Computed values

compound & symmetry & theory & average partial charge on calcium by Bader partitioning [e] & average partial charge on zirconium by Bader partitioning [e] & average partial charge on titanium by Bader partitioning [e] & average partial charge on germanium by Bader partitioning [e] & average partial charge on oxygen by Bader partitioning [e] \\
\hline
triclinic ordered CaZr$_{0.25}$Ti$_{0.75}$GeO$_{5}$ & P$\bar{1}$, #2 & r2SCAN meta-GGA & 1.64 & 2.72 & 2.39 & 2.46 & -1.31 \\